Calculated properties

Within r²SCAN, Rb2K2ZrPo4 [No. 15] is found to have a formation energy of -1.1 eV/atom. InMoN2 [No. 164] was studied in r²SCAN+rVV10, where its formation energy equals -0.4 eV/atom. CuGaGeP3 [P2] was studied in r²SCAN+rVV10, where its formation energy equals -0.2 eV/atom. TaFeB [No. 189] was studied in r²SCAN, where its formation energy equals -0.6 eV/atom. Mn2FeS3 [P4/nmm] was studied in GGA-PBEsol, where its formation energy equals -0.5 eV/atom. Within r²SCAN+U, FeGaO3 [No. 12] is found to have a formation energy of -1.9 eV/atom. Within r²SCAN, ZrNb2O7 [No. 8] is found to have a formation energy of -3.1 eV/atom. K23Zr12ClO36 [P1] was studied in HSE, where its formation energy equals -2.5 eV/atom. CuMn2S3 [Ibam] was studied in r²SCAN, where its formation energy equals -0.7 eV/atom. SrRh2Ge4 [No. 62] was studied in r²SCAN, where its formation energy equals -0.5 eV/atom. BaYCuO3 [No. 194] was studied in r²SCAN, where its formation energy equals -2.5 eV/atom. Within r²SCAN, Ti3Mn4Al [No. 229] is found to have a formation energy of -0.2 eV/atom. Sr4Sb2O9 [P21/c] was studied in r²SCAN, where its formation energy equals -2.5 eV/atom. Within r²SCAN, Hf7ZrC8 [No. 225] is found to have a formation energy of -1.1 eV/atom. Experimentally, Bi2Se3 (R-3m) has a formation enthalpy of -140.2 kJ/mol. Bi2Se3 [No. 58] was studied in r²SCAN+rVV10, where its formation energy equals -0.4 eV/atom. Zn3WO6 [No. 5] was studied in r²SCAN, where its formation energy equals -1.9 eV/atom. YZr4O9 [No. 1] was studied in r²SCAN, where its formation energy equals -3.6 eV/atom. Within GGA-PBEsol, Mg3Nb4CrC8 [No. 166] is found to have a formation energy of 0.1 eV/atom. Ag2Fe2ZrO5 [No. 1] was studied in r²SCAN+U, where its formation energy equals -1.9 eV/atom. Within r²SCAN, MoNi4P [No. 51] is found to have a formation energy of -0.3 eV/atom. Within r²SCAN, Zn3MoO5 [No. 1] is found to have a formation energy of -1.7 eV/atom. Within r²SCAN+rVV10, ZrVTe4 [P2/m] is found to have a formation energy of -0.7 eV/atom. FeZrF7 [No. 36] was studied in r²SCAN+U+rVV10, where its formation energy equals -3.4 eV/atom. NbRuWTe6 [No. 8] was studied in r²SCAN+rVV10, where its formation energy equals -0.2 eV/atom.